A surface Hf atom (bonded to 3 O and 3 F, and to C of the adsorbate; 2.7 Å below the adsorbate-free surface's top heavy atom) beside intact adsorbed CO on a-HfO2 with F coverage of 6.7 nm⁻² (adsorbed at an areal density of 0.84/nm²) was studied in PBEsol ΔSCF on r²SCAN+rVV10 geometries (remark: its lab check passed, but had no case like this; one small patch, and a learned potential made the glass; the surface is metastable, as it has a lower form; its calibration, in a metal, may not carry over; less sure for a transition metal in a compound), where its Hf 4f7/2 binding energy (referenced to the vacuum level of the adsorbate-free surface, calibrated to one measured line) equals 22.28 eV.